Computed values

| compound | theory | remark | log₁₀ of the forward rate constant kf (s⁻¹) at 200 °C | log₁₀ of the forward rate constant kf (s⁻¹) at 300 °C | log₁₀ of the forward rate constant kf (s⁻¹) at 400 °C | log10 of the backward rate constant in site⁻¹ s⁻¹ at 300 °C and unit coverages |
|---|---|---|---|---|---|---|
| decomposition of surface-bound B2 to 2 surface-bound boron atoms on the Ru(0001) facet | harmonic transition-state theory on RPBE//rev-vdW-DF2 | - | 5.8 | 7.1 | 8.0 | 8.3 |
| SiN_ads → N_ads + Si_ads on the (321) surface of molybdenum | harmonic transition-state theory on r2SCAN+rVV10//rev-vdW-DF2 | the same calculation in rev-vdW-DF2 missed its lab check on barriers; the barrier may be too low, as DFT didn't follow the whole path | 8.2 | 9.0 | 9.6 | 4.5 |